Computed values

- Ca2Cl3F (space group No. 31): r²SCAN ΔEf -3.05 eV/atom
- SrNaN (space group No. 107): HSE06 cell volume per atom 17.4 Å^3/atom
- LiCa2AgBr6 (space group R3), on the lattice of LiCa2AgCl6: r²SCAN (remark: without LO-TO splitting) highest optical phonon frequency at Γ 323 cm^-1
- EuMoCoP2 (space group I-4m2): r²SCAN (remark: doubtful: it relaxed to a cell whose proportions differ from the given one's by over 8%) ΔEf -0.81 eV/atom